Simulation summary

Ti6Sn2O (space group No. 139); DFT (r2SCAN); ratio of the second-largest to the largest principal plasma energy: 0.81; solar-weighted absorptance of a planar surface: 44 %; visible light transmittance of a film 200 nm thick: 0.00 %; Q_LSP (−ε′/ε″) at 555 nm: 0.08; R at 555 nm: 52 %; reflectance difference between polarizations at 555 nm: 1 points
PtSnO4 (space group No. 10); the Wannier-Mott model (r2SCAN, capped by the Bethe-Salpeter equation) (remark: by the Wannier-Mott model); calculated electron–hole binding energy counted in the optical gap E_opt: 0.24 eV
bismuth disulfide (space group No. 12); Boltzmann equation in r2SCAN+D4; r2SCAN BTE coherent share of κ_lat at 300 K: 11.83 %; directionally averaged lattice thermal conductivity κL at 300 K from the r2SCAN phonon BTE: 1.67 W/(m·K); mean phonon Γ/ω (r2SCAN+vdW, 300 K): 4.3 %; vdW-corrected r2SCAN phonon thermal conductivity κph in the direction of poorest heat conduction at 300 K: 0.67 W/(m·K); κL,max/κL,min at 300 K (r2SCAN, BTE): 3.92
stannic selenide (space group No. 227), (210) facet; DFT (r2SCAN); surface energy σ: 0.27 J m⁻²
HgInAsSe (space group No. 160); Boltzmann equation in r2SCAN (remark: without scattering by electrons); κL,max/κL,min at 300 K (r2SCAN, BTE): 1.63; r2SCAN phonon thermal conductivity κph in the direction of poorest heat conduction at 300 K: 1.17 W/(m·K); directionally averaged lattice thermal conductivity κL at 300 K from the r2SCAN phonon BTE: 1.66 W/(m·K)
Cu3SbSe3 (space group Pnma); HSE06+D3; E_f: -0.22 eV atom⁻¹; vs lab value: formation enthalpy = -164 kJ/mol, or -0.2428 eV/atom (298 K, EMF)
LiMnVO4 (space group No. 63); r2SCAN+U; phonon mean free path at 50% cumulative lattice thermal conductivity at 300 K (BTE, r2SCAN+U): 21.7 nm; four-phonon scattering fraction for heat-carrying modes at 300 K from the Boltzmann transport equation with r2SCAN+U: 6.7 %; r2SCAN+U isotope effect P = κ_pure/κ_nat − 1 on the lattice thermal conductivity at 300 K: 0.2 %
Ti6In2O (space group No. 12); DFT (r2SCAN); shear modulus: 58 GPa; elastic modulus: 149 GPa
Sr7W4O19 (space group No. 12); r2SCAN+rVV10; ρ_calc: 7.01 g cm⁻³; E_hull (compound itself excluded from the hull): -14 meV atom⁻¹; atomization energy per atom: 6.39 eV atom⁻¹
rocksalt holmium monoselenide; DFT-PBEsol; resistivity of a square wire of width 8 nm at 300 K: 35.1 micro-ohm cm
TaNb4C4 (space group No. 87); r2SCAN+rVV10, with independent particles; extinction coefficient κ of the film at a wavelength of 193 nm: 2.27; optical constant n of the film at a wavelength of 193 nm: 2.23
CuIn3P2Te2 (space group P-4m2); r2SCAN+rVV10; atomic volume: 27.6 Å^3/atom
arsenopyrite-type OsAsS, (010) facet; r2SCAN+rVV10; ionisation energy: 5.14 eV
LiSbTeO6 (space group No. 146); hybrid DFT (HSE06); calculated minimum direct band gap: 3.24 eV
Rb2CoCl5 (space group Pnma); r2SCAN+U; E_f: -1.51 eV atom⁻¹
ZrSiO4 (space group I41/amd); Boltzmann equation in r2SCAN; r2SCAN BTE coherent share of κ_lat at 300 K: 1.67 %; κL,max/κL,min at 300 K (r2SCAN, BTE): 1.19; lattice thermal conductivity along the least conductive direction at 300 K (BTE, r2SCAN): 20.21 W/(m·K); average relative linewidth ⟨Γ/ω⟩ at 300 K from the r2SCAN phonon Boltzmann equation: 0.89 %; directionally averaged lattice thermal conductivity κL at 300 K from the r2SCAN phonon BTE: 21.50 W/(m·K); direction-averaged κL (r2SCAN, 300 K, 20 nm grains): 7.41 W/(m·K); vs lab value: thermal conductivity = 0.05 W/(cm K) (zircon, ceramic)
YNiC2 (space group No. 38); DFT (r2SCAN); ratio of the second-largest to the largest principal plasma energy: 0.56; solar-weighted absorptance of a planar surface: 58 %; visible light transmittance of a film 10 nm thick: 35 %; Q_LSP (−ε′/ε″) at 633 nm: 0.00; R at 633 nm: 44 %; reflectance difference between polarizations at 633 nm: 22 points
Mn3(SeO3)4 (space group P21/c); r2SCAN+U+rVV10 (remark: the magnetic order is undecided); highest magnetic moment on any atom: 4.15 Bohr magnetons; μ0M: 0.00 T; E(lowest non-FM order) − E(FM): 0.0 meV per magnetic atom
Mg2Si (space group Fm-3m); Boltzmann equation in r2SCAN; r2SCAN BTE coherent share of κ_lat at 300 K: 1.04 %; κL,max/κL,min at 300 K (r2SCAN, BTE): 1.00; lattice thermal conductivity along the least conductive direction at 300 K (BTE, r2SCAN): 12.44 W/(m·K); average relative linewidth ⟨Γ/ω⟩ at 300 K from the r2SCAN phonon Boltzmann equation: 1.39 %; directionally averaged lattice thermal conductivity κL at 300 K from the r2SCAN phonon BTE: 12.44 W/(m·K); direction-averaged κL (r2SCAN, 300 K, 20 nm grains): 5.32 W/(m·K); vs lab value: thermal conductivity = 7.91 W/(m K)
CuGa3P2Se2 (space group No. 115); phonons at Γ and the response to a field (r2SCAN); static dielectric constant used in AMSET: 11.6; effective polar-optical-phonon (POP) energy: 37 meV
ScSeBr (space group No. 59); r2SCAN+rVV10; shear modulus: 21 GPa; elastic modulus: 50 GPa
Cu2CdO4 (space group No. 141), (001) facet; r2SCAN+U; surface energy σ: 0.77 J m⁻²
Ta9VO25 (space group No. 82); DFT (r2SCAN); optical dielectric constant: 4.73; frequency of the lowest-lying optic mode at the zone centre: 28 1/cm; wavenumber of the highest vibrational mode at the Brillouin zone center with TO–LO splitting: 1030 1/cm; average frequency of the IR-active modes: 51 1/cm
Al2GeTe (space group No. 122); evGW0; calculated energy gap: 1.93 eV